Calculated properties

OH-terminated amorphous SiO₂ (4.1 OH nm⁻²), etch step (*O)Si(OH)3 + H2O(g) + H2O(g) → *OH + H2O(g) + Si(OH)4(g) (H2O breaking the last Si-O back bond, with a second H2O as the proton's relay; once the site has reacted with 2 H2O), Si site with initial Si-O bond lengths of 1.61, 1.61, 1.63 and 1.65 Å, cleavage of the 1.63 Å bond, 1.45 nm² surface cell by transition-state theory on r²SCAN+rVV10 (remark: this method missed its lab check on barriers; a higher saddle may lie on the way; one patch of a glass that a learned potential made; one site of one small amorphous model; the products lie above the transition state; the surface is metastable, as it has a lower form) -> log10 of the rate constant in s⁻¹ for passage from the adsorbed state through the TS at 25 °C -14.9, log10 of the rate constant in s⁻¹ for passage from the adsorbed state through the TS at 250 °C -4.2, log10 of the rate constant in s⁻¹ for passage from the adsorbed state through the TS at 600 °C 1.4
amorphous InGaZnO₄ with a low mass density of 5.24 g cm⁻³, O atom (bonded to 1 In, 1 Ga and 1 Zn; 3.82 Å from the defect) at interstitial H (charge -1; as H on metal; nearest metals Ga at 1.5 Å, Zn at 2.7 Å, Ga at 2.8 Å, Ga at 3.0 Å and In at 3.0 Å) by r²SCAN (remark: not checked against measurements; a learned potential made the glass; usually not the lowest form at this charge; without the cell's charged background, about 0.2 eV higher per unit of positive charge; with the core hole its sign may differ) -> initial-state O 1s core-level binding energy shift relative to the O average in the defect-free film -0.20 eV, change in the atom's initial-state O 1s binding energy on introducing the defect -0.09 eV